According to harmonic transition-state theory on rev-vdW-DF2, HCOOH* → HCO* + OH* on ruthenium(0001) with a preadsorbed cymene layer of 0.6 molecules per nm² (1.59 nm² cell, cymene: p-cymene) (remark: this method missed its lab check on clean surfaces' barriers; an adsorbed state may be short-lived) has a log10 of the backward rate constant in s⁻¹ (300 °C, per site at unit coverages) of 5.7.
According to harmonic transition-state theory on rev-vdW-DF2, the reaction TaCp(CO)2* → TaCp(CO)* + CO* on N-terminated ε-TaN(10-11) (remark: this method missed its lab check on barriers) has a log10 of the backward rate constant in s⁻¹ (300 °C, per site at unit coverages) of 8.3.